Calculated properties

Crystal & System & Theory & Remark & Lower limit of log10 of the uptake rate on Mo(110) over that on dried SiO2 (550 °C) & Upper limit of log10 of the uptake rate on Mo(110) over that on dried SiO2 (550 °C) \\
\hline
bare Mo(110) versus dried amorphous SiO2, with strained, exposed Si and 1.4 free OH per nm² & initial uptake of MoOCl4 with no inhibitor, precursor pressure of 10 Pa & transition-state theory on rev-vdW-DF2//r2SCAN+rVV10 (no better than guessing on published processes) & this method missed its lab check on sticking probabilities; first steps on ideal surfaces, not a film's selectivity; one patch of a glass that a learned potential made; the limits are for a further step that takes 1 s or no time; the slab has a lower form; this approach missed its lab check on selectivity; uptake on Mo(110) may be too high; uptake on dried SiO2 may be too high & 0.0 & 1.2 \\